DFT results

* Hg2O3Zn [Cmc21]: r2SCAN meta-GGA bulk modulus K 109 GPa
* Y4In2Se7 [P21/m], (001) surface: r²SCAN+rVV10 surface energy 0.12 J/m2
* Al2MnNiO6 [R3]: r²SCAN+U D_calc 4.89 g/cc, decomposition energy (negative if stable) 28 meV atom⁻¹
* Al6As11In6Sb [P1]: r²SCAN+rVV10 bulk modulus K 67 GPa
* Au2CsLaSb2 [P63/mmc]: r2SCAN meta-GGA modulus of rigidity 21 GPa, E 54 GPa
* SSe2Zn3 (01-13) surface [P3m1]: r²SCAN+rVV10 surface energy 0.67 J/m2
* GaGeRu2 [P4/mmm]: r2SCAN meta-GGA D_calc 10.60 g/cc, decomposition energy (negative if stable) 8 meV atom⁻¹, crystal binding energy relative to isolated atoms 5.12 eV per atom, total DOS at the Fermi energy 0.47 per eV per atom
* MgPt2Si (10-10) surface [P63/mmc]: r2SCAN meta-GGA work function 4.50 eV
* Cs10Si4Te3 [R3m]: r2SCAN meta-GGA net spin moment 0.00 Bohr magnetons per atom
* ordered Sc0.5In0.5N [R-3m]: r2SCAN meta-GGA cell volume per atom 12.0 Å3/atom
* In2(CO3)3 [R-3c]: HSE06 hybrid DFT E_form -1.45 eV per atom
* SbSe2 [C2/m]: r²SCAN+rVV10 E_form -0.24 eV per atom
* Sr2Ge4TeO12 [P4/nbm]: r2SCAN meta-GGA E_form -1.96 eV per atom
* W6GeSi [Pmma], (001) surface: r2SCAN meta-GGA non-dissociative H2O adsorption energy with the r2SCAN functional -0.38 eV
* ScWMn2 [Fm-3m]: DFT (PBEsol) E_form 0.03 eV per atom
* Bi2Hg3Sb2 [R-3m]: r²SCAN+D4 modulus of rigidity 12 GPa, E 32 GPa
* CsGa2Pt (0001) surface [P-3m1]: r²SCAN+rVV10 work function 2.49 eV
* ordered Mg0.75Cd0.25O (110) surface [Pmn21]: r2SCAN meta-GGA surface energy 1.35 J/m2
* Be4Ni5Si2 [Immm]: DFT-LDA D_calc 6.13 g/cc, decomposition energy (negative if stable) 36 meV atom⁻¹, total DOS at the Fermi energy 0.36 per eV per atom
* Al2MgP4Sn [I-4]: evGW0 calculated electronic band gap 2.55 eV
* Mg4TiPd5 [Cmmm], (151) surface: r2SCAN meta-GGA work function 4.16 eV
* La2PaS10Th6 [C2/m]: r2SCAN meta-GGA bulk modulus K 92 GPa
* KLa2NaO8V2 (10-1) surface [P21/m]: r2SCAN meta-GGA (remark: perhaps lowered by a distortion) surface energy 0.65 J/m2
* Mo2GeC [P63/mmc], (10-10) surface: r2SCAN meta-GGA work function 4.41 eV
* As2Ga4O9 [Pbam]: r²SCAN+rVV10 calculated electronic band gap 3.98 eV
* Ba2CaLaO12Ru2Ta2 [P42/nnm]: r2SCAN meta-GGA D_calc 7.77 g/cc, crystal binding energy relative to isolated atoms 6.41 eV per atom, total DOS at the Fermi energy 0.288 per eV per atom
* NbMo2O8F [P21/m]: r²SCAN+rVV10 D_calc 4.81 g/cc, decomposition energy (negative if stable) 38 meV atom⁻¹, crystal binding energy relative to isolated atoms 5.93 eV per atom
* Ca6O9Sc2 [P-3m1]: r2SCAN meta-GGA E_form -3.37 eV per atom
* Ga2O12Se4Sr [P-1]: HSE06 hybrid DFT calculated electronic band gap 5.69 eV
* NaO24TcY11Zr3 [P1]: r2SCAN meta-GGA E_form -3.56 eV per atom
* BiRhSb (11-1) surface [P21/c]: r²SCAN+rVV10 work function 4.24 eV
* Ni5Zn8 [I-43m]: DFT-LDA bulk modulus K 168 GPa